{"formula": "GaCrB2O6", "sg": "R-3", "case": "neutral Vac_Ga, supercell of 40 atoms", "xc": "HSE06", "theoretical gap between the highest occupied and lowest unoccupied levels [eV]": 2.006, "total spin moment m_s of the cell [μB]": 9, "largest local magnetic moment (spin contribution) [μB]": 2.881}
{"formula": "Mg4ZnIn5", "sg": "P4/mmm", "case": "(110) surface, 8.9 Å film", "xc": "HSE06", "remark": "doubtful: it includes the strain energy of another functional's geometry", "surface energy σ [J/m^2]": 0.62}
{"formula": "AlCuPt2", "sg": "P4/mmm", "case": "Ca_Pt, 1 out of 16", "xc": "r2SCAN+SOC", "remark": "doubtful: it includes the strain energy of another functional's geometry", "ΔE_sub [eV]": 1.95}
{"formula": "In8P3As5", "sg": "R3m", "case": "neutral As vacancy (site 5 of 5), 48-atom cell, from the pure elements", "xc": "LDA", "remark": "doubtful: it includes the strain energy of another functional's geometry", "E_form [eV]": 2.61}
{"formula": "(100)-oriented NiNb8 surface", "sg": "I4/mmm", "case": "slab thickness = 19.1 Å", "xc": "BEEF-vdW", "electron work function [eV]": 3.86}
{"formula": "Cu2GeSeTe2", "sg": "Cm", "xc": "r2SCAN", "lattice parameter along the a axis [Å]": 7.107, "unit-cell parameter b [Å]": 12.41, "lattice parameter c [Å]": 4.241, "crystal density [g/cm3]": 5.904, "average nearest-neighbour interatomic distance [Å]": 2.474, "mean interatomic distance between selenium and its 4 nearest neighbouring atoms [Å]": 2.473}
{"formula": "BiAu5S4", "sg": "P-1", "case": "P_S (2-fold site), 1 out of 12", "xc": "r2SCAN+D3(BJ)", "theoretical gap between the highest occupied and lowest unoccupied levels [eV]": 0.000}
{"formula": "(100)-oriented PdFeP surface", "sg": "P4/nmm", "case": "slab thickness = 5.4 Å", "xc": "LDA", "average DOS within approximately ±0.2 eV of the Fermi level [states/eV per atom]": 0.924, "spin polarization around the Fermi energy [%]": -39.28, "largest local magnetic moment (spin contribution) [μB]": 1.897}
{"formula": "MgHfPt2Sb2", "sg": "Fdd2", "case": "neutral Hf-on-Pt antisite, 24-atom cell, from the pure elements", "xc": "PBEsol", "E_form [eV]": 4.42}
{"formula": "CdAg2SiSeTe3", "sg": "Cm", "xc": "PBEsol", "remark": "without LO-TO splitting", "highest phonon wavenumber at q = 0 (without LO–TO splitting) [cm-1]": 366}
{"formula": "HfMnInS3", "sg": "Cmcm", "case": "neutral S vacancy (4-fold site), 36-atom cell", "xc": "HSE06", "remark": "not the ground state", "average DOS within approximately ±0.4 eV of the Fermi level [states/eV per atom]": 0.209, "spin polarization around the Fermi energy [%]": -63.22, "total spin moment m_s of the cell [μB]": 23.18, "largest local magnetic moment (spin contribution) [μB]": 4.175}
{"formula": "(100)-oriented GeSc2Te4 surface", "sg": "I-4m2", "case": "slab thickness = 8.7 Å", "xc": "PBEsol", "E_vac − E_VBM [eV]": 4.68}
{"formula": "(110)-oriented AgPd2W surface", "sg": "P4/mmm", "case": "slab thickness = 3.9 Å", "xc": "PBEsol", "surface energy σ [J/m^2]": 2.10}
{"formula": "(100)-oriented Al3CuRu2 surface", "sg": "P4/nmm", "case": "slab thickness = 8.5 Å", "xc": "v2-sregTM", "electron work function [eV]": 4.92}
{"formula": "(110)-oriented GaAuZr surface", "sg": "Pnma", "case": "slab thickness = 3.4 Å", "xc": "HSE06", "theoretical band gap [eV]": 0.00}
{"formula": "Ag14GaSn", "sg": "Amm2", "case": "neutral Ag vacancy (site 7 of 7), 32-atom cell", "xc": "PBEsol", "average DOS within approximately ±0.4 eV of the Fermi level [states/eV per atom]": 0.289}
{"formula": "Al4Ga3InN2P6", "sg": "Cm", "xc": "MACE-MPA-0 (machine-learned potential)", "Hill shear modulus [GPa]": 33.91, "Young's modulus (Voigt–Reuss–Hill average) [GPa]": 89.53, "max. Γ phonon freq. (computed cell) [cm-1]": 523.0, "mixing enthalpy with respect to P3m1 In2Al2NP3 and P3m1 Ga2Al2NP3 [meV atom⁻¹]": 24.56, "Poisson's ratio (Hill)": 0.320, "Vickers hardness (empirical model) [GPa]": 5.121}
{"formula": "(100)-oriented Pd3Ta surface", "sg": "P21/m", "case": "slab thickness = 9.5 Å", "xc": "TM", "electron work function [eV]": 4.83}
{"formula": "ZnSn2", "sg": "Fm-3m", "case": "neutral Sn vacancy, 24-atom cell, Sn-rich", "xc": "vdW-DF3-opt1", "remark": "doubtful: it includes the strain energy of another functional's geometry", "E_form [eV]": 0.76}
{"formula": "Co6Fe5Si", "sg": "Immm", "xc": "r2SCAN", "longitudinal acoustic velocity (polycrystalline average) [km s⁻¹]": 6.707, "v_t (polycrystal) [km s⁻¹]": 3.849, "θ_D^el [K]": 567.2}
{"formula": "Mg3BN3", "sg": "P4/mmm", "case": "(110) surface, 6.5 Å film", "xc": "HSE06", "E_vac − E_VBM [eV]": 4.44}
{"formula": "NiPt2Fe", "sg": "P4mm", "case": "neutral Vac_Pt (next to 4 Ni and 8 Pt), 32-site supercell, all Δμ = 0 relative to the elemental phases", "xc": "PBEsol", "E_form [eV]": 1.61}
{"formula": "ScGe2", "sg": "Cmcm", "case": "(001) surface, 9.4 Å film", "xc": "HSE06", "electron work function [eV]": 4.10}
{"formula": "(010)-oriented AlAg2 surface", "sg": "Cm", "case": "slab thickness = 8.7 Å", "xc": "HISS", "theoretical band gap [eV]": 0.00}
{"formula": "UO2F2", "sg": "R-3m", "xc": "rVV10", "direction-averaged hole mass m_h (harmonic mean) [mₑ]": 4.792}
{"formula": "Zn3HgSTe3", "sg": "P3m1", "xc": "PBE0", "theoretical largest E_g near the Fermi energy [eV]": 1.136, "theoretical gap between the highest occupied and lowest unoccupied levels [eV]": 1.136}
{"formula": "RuCo3", "sg": "P-6m2", "case": "(11-20) surface, 7.7 Å film", "xc": "HSE06", "theoretical band gap [eV]": 0.00}
{"formula": "β-TeO3", "case": "Ti_Te, 1 out of 8", "xc": "r2SCAN", "ΔE_sub [eV]": -2.88}
{"formula": "(001)-oriented monoclinic ZnAs2 surface", "case": "slab thickness = 11.7 Å", "xc": "optB88-vdW", "E_vac − E_VBM [eV]": 5.15}
{"formula": "VTi3C3", "sg": "Cmcm", "xc": "HSE06", "remark": "doubtful: it includes the strain energy of another functional's geometry", "ΔE_f [eV per atom]": -0.87}
{"formula": "InTi2Ba3O9", "sg": "P-3m1", "case": "neutral B_i, 30-site supercell, all Δμ = 0 relative to the elemental phases", "xc": "vdW-DF2", "remark": "doubtful: it includes the strain energy of another functional's geometry", "E_form [eV]": -1.47}
{"formula": "SbH4I", "sg": "P4/nmm", "xc": "vdW-DF-C09", "ΔE_f [eV per atom]": -0.04}